Q: What does SevenNet-l3i5 (machine-learned potential) give for the Li_Pd defect (next to 3 La and 6 Zn) in La3Pd4Zn4 in C2/m (1 in 12)?
A: The substitution energy is 1.16 eV.

Task: estimate the DFT (PBEsol) result for the (010) surface of MgPb2SSe2 in Imm2 (5.9 Å film).
Answer: surface energy 0.17 J/m²

Task: estimate the r2SCAN meta-GGA result for the (001) CrAsTe surface in P2_13 (12.5 Å film).
Answer: calculated band gap 0.33 eV

Task: estimate the r2SCAN meta-GGA result for the (001) Ir2Ni surface in I4/mmm (10.8 Å film).
Answer: surface energy 3.21 J/m²

Task: estimate the WC result for Al5N4As in Cm.
Answer: density of states within about 0.4 eV of the Fermi level 0.089 states/eV per atom

Q: What does MACE-MPA-0 (machine-learned potential) give for Sc3PtNi2 in P4/mmm?
A: The formation energy is -0.75 eV per atom.

Task: estimate the HSEsol result for the As_Co defect in Co2AlSi2 in P-3m1 (1 in 12).
Answer: density of states within about 0.4 eV of the Fermi level 0.179 states/eV per atom

Task: estimate the r2SCAN meta-GGA result for Hf2GaC in R3m.
Answer: density of states within about 0.4 eV of the Fermi level 0.291 states/eV per atom

Task: estimate the r2SCAN meta-GGA result for the V_Zn⁰ defect (next to 3 Se and 1 Te) in ordered ZnSe0.4Te0.6 in Imm2 (30-atom cell).
Answer: mean outward shift of the defect site's first shell of neighbours -0.054 Å and largest shift of a host atom 0.187 Å

Q: What does rev-vdW-DF2 give for the Mo_Cr defect in CuAl2-type Cr2B (1 in 16)?
A: The density of states within about 0.4 eV of the Fermi level is 0.844 states/eV per atom.

Q: What does r2SCAN meta-GGA give for the (100) VWRu surface in P4/nmm (4.5 Å film) (remark: doubtful)?
A: The calculated band gap is 0.00 eV.

Task: estimate the r2SCAN meta-GGA result for the (010) surface of MoAs2 in C2/m (4.9 Å film).
Answer: surface energy 1.50 J/m²

Task: estimate the HSE06+D3(BJ) result for the N_O defect (site 1 of 3) in V3O7 in Pmmn (1 in 28).
Answer: calculated gap between filled and empty levels 1.816 eV, net spin moment of the cell 3 μB and largest spin moment on one atom 1.010 μB

Task: estimate the HSE12s result for the (10-10) LuRhSn surface in P-62m (19.5 Å film).
Answer: density of states within about 0.2 eV of the Fermi level 0.494 states/eV per atom

Q: What does HSE06 hybrid DFT give for CsBiNb2O7 in Pmc2_1?
A: The calculated widest gap near the Fermi level is 4.020 eV and the calculated gap between filled and empty levels is 4.020 eV.

Q: What does vdW-DF2 give for the (001) MnO2 surface in Fd-3m (8.0 Å film) (remark: not the ground state)?
A: The net magnetic moment is 0.99 μB per atom.

Q: What does HISS give for the (0001) ZrZn3 surface in P6_3/mmc (8.6 Å film)?
A: The calculated band gap is 0.00 eV.

Task: estimate the DFT (PBEsol) result for ordered ScSe0.8S0.2 in I4/m (remark: without LO-TO splitting).
Answer: highest zone-center phonon frequency 392 cm⁻¹

In the lab, Fe3Ga (Fm-3m) shows an ordered moment of 1.5 μB (for Fe, 298 K, site A).
Task: estimate the DFT (PBEsol) result for D019 Fe3Ga in P63/mmc.
Answer: net spin moment of the cell 37.9 μB and largest spin moment on one atom 2.166 μB

Q: What does HSE06 hybrid DFT give for Au6Cu3Ga2 in P-1?
A: The density of states within about 0.4 eV of the Fermi level is 0.234 states/eV per atom.

Q: What does DFT (PBEsol) give for the (100) AgAl surface in C2/m (12.2 Å film)?
A: The surface energy is 1.26 J/m².

Task: estimate the DFT (PBEsol) result for the (010) surface of TaCo in Cmcm (4.1 Å film).
Answer: surface energy 3.08 J/m²

Task: estimate the SevenNet-l3i5 (machine-learned potential) result for PdZn5 in Amm2.
Answer: bulk modulus 100 GPa

Task: estimate the r2SCAN meta-GGA result for KAu2AsO4 in I-42m.
Answer: volume 15.4 Å³ per atom